Computed values

At the r²SCAN level, YCrOSe2 (space group C2/m, no. 12) (remark: the magnetic order is undecided) shows a net magnetization of 0.00 Bohr magnetons per atom.